Calculated properties

- AsCNTi₃ in P3̄m1: r²SCAN energy width ΔE of the hyperbolic window 0.00 eV, average interband contribution to Im(ε) in the 800–2500 nm range 52
- Y3Mg3Ag2Al in P-62m: r²SCAN energy width ΔE of the hyperbolic window 0.00 eV, average interband contribution to Im(ε) in the 800–2500 nm range 35
- BaPdAuSn2 in P4/nmm: r²SCAN energy width ΔE of the hyperbolic window 0.00 eV, average interband contribution to Im(ε) in the 800–2500 nm range 30
- AlAu₃Y₂Zn₄ in P4̄m2: r²SCAN energy width ΔE of the hyperbolic window 0.00 eV, average interband contribution to Im(ε) in the 800–2500 nm range 35
- Nb₈TaTi₂ in C2/m: r²SCAN energy width ΔE of the hyperbolic window 0.00 eV, average interband contribution to Im(ε) in the 800–2500 nm range 51
- Au₆HfSc₅ in Immm: r²SCAN energy width ΔE of the hyperbolic window 0.00 eV, average interband contribution to Im(ε) in the 800–2500 nm range 24
- Sc4Rh2CuIn in R-3m: r²SCAN energy width ΔE of the hyperbolic window 0.00 eV, average interband contribution to Im(ε) in the 800–2500 nm range 30
- CuGaSr in P6̄2m: r²SCAN energy width ΔE of the hyperbolic window 0.00 eV, average interband contribution to Im(ε) in the 800–2500 nm range 33